{"formula": "P in Si(001) at +3% strain under As at Δμ = 0 eV", "xc": "VASP (PBE)", "threshold chemical potential for clearing [eV]": -0.829, "phase-boundary distance [eV]": 0.76, "energy change upon segregation ΔE_seg [eV]": -0.242}